Within HISS, the F-decorated V_P near the In-terminated interface of Al2O3 on InP(001) (2.0 Å into the InP from interface 1, its upper cation-terminated (001) face against Al2O3) (remark: one site in one model; a metastable level in HSE06; includes a wider rearrangement of the stack; its depth differs with its charge; the same calculation in HSE06 missed its lab check) is found to have a trap energy E_T − E_V for the +2/+1 transition, with respect to the InP valence band of 0.92 eV and a trap energy E_T − E_V for the +1/0 transition, with respect to the InP valence band of 0.31 eV.